DFT results

Crystal; System; Method; Remark; Quadrupole coupling C_Q of ²H [MHz]; Field-gradient asymmetry η
amorphous InGaZnO4 (cooled at 3 K/ps); "H atom (of a hydroxyl; nearest O at 0.970 and 2.15 Å; its O has Zn at 2.13 Å (which has 5 O), In at 2.21 Å (5 O), In at 2.49 Å (6 O)) at interstitial H (charge +1; as a hydroxyl; nearest metals Zn at 2.4 Å, Zn at 2.5 Å, In at 2.6 Å, In at 2.8 Å and Ga at 3.3 Å)"; HSE06 on r²SCAN geometries; "such values missed their lab check, which had only other elements; a learned potential made the glass"; 0.293; 0.02